Te (P3121, #152), (0001) facet, 10.0 Å film / r2SCAN meta-GGA / work function φ: 4.65 eV [experiment: Te (P3121): work function 4.73 eV (approximate, photoelectric threshold)]
arsenopyrite-type RuSbTe (P21/c), (001) surface, 12.1 Å film / HSE06 hybrid DFT / work function φ: 4.93 eV
HfTiSi2 (Pmc21, #26), (010) facet, 10.3 Å film / optB88-vdW / work function φ: 4.18 eV
Ta2VC3, (001) thin film, about 14 Å thick ({110} on the underlying cubic axes), with Nb for the outermost Ta / DFT (PBE) / work function φ: 3.70 eV